Simulation summary

Compound; System; Theory; Remark; Result
β-Si3N4(0001) with 6.0 NH2 and 6.0 NH per nm²; "etch step (*N)2(*NH)Sn(NH2) + HF(g) → (*N)2(*NH)SnF + NH3(g) (HF replacing NH2; Sn in place of the reacting Si atom), 1.50 nm² cell"; HSE06-D3(BJ)//r2SCAN+rVV10 with a ωB97M-V cluster correction; not checked against measurements; "energy of adsorption before reaction (negative = favourable) -0.76 eV; reaction energy ΔEr (free reactants → free products) -0.59 eV; relative energy of the adsorbed product state (separated reactants = 0) -0.81 eV; desorption energy E_des of the volatile product 0.22 eV"
α-cristobalite SiO2(101) surface with a single-silanol density of 4.9 nm⁻²; "reaction O-WCl4* + Si2H6 → O-WHCl3* + SiH2(SiH3)Cl (ligand swap with a co-reactant; following O-H* + WCl5 → O-WCl4* + HCl; the grafted W is bonded to one O and one OH of the surface), 1.63 nm² slab cell"; HSE06-D3(BJ)//r2SCAN+rVV10; "not checked against measurements; the reference surface relaxed to a lower form"; "ΔE_ads before reaction (negative if bound) -0.46 eV; net reaction energy including product desorption, from separated reactants to separated products 0.22 eV; ΔE_rxn from the separated reactants to the separated products, at the most favourable site found 0.28 eV; energy change from separated reactants to products still adsorbed on the surface -0.41 eV; energy of desorption of the gaseous product 0.63 eV"
fivefold site of ScF3(100); ligand transfer F* + SiCl3(CH3) → Cl* + SiFCl2(CH3), which hands Cl to a top Sc atom (originally bonded to 5 F), lateral cell area of 1.62 nm²; r2SCAN+rVV10; not checked against measurements; "adsorption energy of the reactant in the initial state, negative when bound -0.82 eV; reaction energy ΔE = E(separated products) − E(separated reactants) -0.48 eV; reaction energy with products still adsorbed, relative to the separated reactants -1.01 eV; ΔE_des of the gaseous product 0.53 eV"
bare Co(0001); reaction TaCl5 → TaCl4* + Cl* (dissociative adsorption), 0.84 nm² cell; RPBE//r2SCAN+rVV10; not checked against measurements; "ΔE_ads before reaction (negative if bound) -0.53 eV; product energy referenced to the separated reactants -0.76 eV; best-site reaction energy, separated reactants to product (best of the sites found) -0.84 eV"
Ge(110) surface with each topmost Ge atom bonded to one F atom; "etch step (*Ge)(*GeF)GeF2 + HF(g) → (*GeF)GeF3 + *GeH (HF breaking the Ge-Ge back bond; once the site has reacted with 1 F2), periodic slab with a lateral area of 1.36 nm²"; rev-vdW-DF2//r2SCAN+rVV10; not checked against measurements; "energy of adsorption before reaction (negative = favourable) -0.38 eV; relative energy of the product (separated reactants = 0) -0.32 eV; energy change on forming the product from the separated reactants at the most favourable site identified -0.55 eV"
fluorinated α-Al2O3 (0001) surface with an F coverage of 10.2 nm⁻²; ligand transfer F* + SnCl4 → Cl* + SnFCl3, which hands Cl to a top Al atom (originally bonded to 2 O and 2 F), lateral cell area of 1.37 nm²; r2SCAN+rVV10; "not checked against measurements; the starting site has a lower form"; "adsorption energy of the reactant in the initial state, negative when bound -0.72 eV; reaction energy ΔE = E(separated products) − E(separated reactants) 0.52 eV; reaction energy with products still adsorbed, relative to the separated reactants -0.67 eV; ΔE_des of the gaseous product 1.19 eV"
3C-SiC(001)-2×1 with H on all other surface sites; reaction PH3(g) → PH2* + H* (dissociative adsorption) at the two atoms of one dimer (bare Si and bare Si), 1.52 nm² slab cell; rev-vdW-DF2//r2SCAN+rVV10; not checked against measurements; "ΔE_ads before reaction (negative if bound) -1.02 eV; product energy referenced to the separated reactants -2.95 eV"
Si(100)-(2×1), with one Br on each dimer atom; etch step (*Si)2(*SiBr)SiBr + H2O(g) → (*Si)2SiBr(OH) + *SiHBr (H2O breaking the Si-Si dimer bond), 1.18 nm² cell; RPBE//r2SCAN+rVV10; not checked against measurements; energy of adsorption before reaction (negative = favourable) 0.41 eV